Calculated properties

When Ba3Zn2Bi4 (space group C2/m) is calculated with r2SCAN+rVV10, the electrons per atom (filled shells, Ba 5p) is 6.0, the band centre from the Fermi level (filled shells, Ba 5p) is -13.84 eV, the electrons per atom (filled shells, Zn 3d) is 10, the band centre from the Fermi level (filled shells, Zn 3d) is -7.26 eV, the electrons per atom (filled shells, Bi 6s) is 1.8 and the band centre from the Fermi level (filled shells, Bi 6s) is -10.54 eV.
When jagüéite (Cu$_2$Pd$_3$Se$_4$) is calculated with DFT-r2SCAN, the formation energy is -0.29 eV per atom.
We ran r2SCAN+rVV10 on NaAcOBr2 (space group P4/nmm) and found that its electron effective mass is 0.67 electron masses.
When TlRuH$_2$F$_8$ (space group C2/m) is calculated with r2SCAN+rVV10, the volume is 14.0 Å³ per atom.
When C$_2$H$_8$N$_4$O$_6$Zn (space group P$\bar{1}$) is calculated with r2SCAN+rVV10, the electron mass (at 5° from [101]) is 5.4 m_e and the electron mass (at 25° from [110]) is 36 m_e.
When NbMn$_2$Ni$_9$ (space group P4/mmm) is calculated with DFT-r2SCAN, the elastic constant (C11) is 287 GPa, the elastic constant (C12) is 157 GPa, the elastic constant (C13) is 157 GPa, the elastic constant (C33) is 276 GPa, the elastic constant (C44) is 136 GPa and the elastic constant (C66) is 135 GPa.
When Ni$_2$AuSe$_3$ (space group P$\bar{3}$m1) is calculated with DFT-HSE06, the theoretical band gap is 0.00 eV.
We ran r2SCAN+rVV10 on Fr$_2$LiDyI$_6$ (space group Fm$\bar{3}$m) and found that its electron effective mass is 1.10 electron masses.
We ran DFT-r2SCAN on Ti$_2$Te$_3$ (space group C2/m) and found that its bulk over shear modulus is 1.42, its longitudinal sound speed is 3.83 km/s, its transverse sound speed is 2.31 km/s, its mean sound speed is 2.55 km/s, its Debye temperature is 258 K and its minimum lattice thermal conductivity is 0.54 W/(m K).
We ran r2SCAN+rVV10 on C$_{20}$H$_{20}$N$_2$O$_8$ (space group P$\bar{1}$) and found that its distance to the next valence band is 0.00 eV.
We ran DFT-r2SCAN on Ti2Pt2InSb (space group I-42d) and found that its elastic constant (C11) is 212 GPa, its elastic constant (C12) is 115 GPa, its elastic constant (C13) is 115 GPa, its elastic constant (C33) is 209 GPa, its elastic constant (C44) is 66.8 GPa and its elastic constant (C66) is 67.3 GPa.
We ran DFT-HSE06 on ZrHTeI (space group R3m) and found that its theoretical least direct gap is 2.38 eV, its theoretical band gap with spin-orbit coupling is 1.61 eV and its theoretical least direct gap with spin-orbit coupling is 2.14 eV.